DFT results

- interstitial O in amorphous In-Zn oxide (In:Zn = 1:1), at a site where it rests at charge 0 as a peroxide ion, with O bonded to Zn at 2.16 Å, In at 2.18 Å, In at 2.30 Å, and O bonded to Zn at 2.16 Å, In at 2.16 Å, In at 2.39 Å: r2SCAN (remark: a learned potential made the glass; not checked against measurements, and a related check on crystals missed; a single hole may be bound too weakly; one site in one model; a lower form of another sort isn't counted) effective U parameter (correlation energy) -0.80 eV
- amorphous silicon nitride with 20 at.% incorporated H (SiN:H, simulated as Si44N62H26), reaction Si-H + HF → Si-F + H2 of one molecule with one Si-H bond, for a single 1.47 Å bond judged typical, the attacked silicon binding hydrogen at 1.47 Å and three nitrogen atoms at 1.72, 1.75 and 1.85 Å, the leaving hydrogen binding 1 Si: rev-vdW-DF2 on r2SCAN+rVV10 geometries (remark: not checked against measurements; the glass is a bond-switching model; other bonds change too) energy of the pre-reaction complex relative to the gas-phase molecule and the bare glass 0.03 eV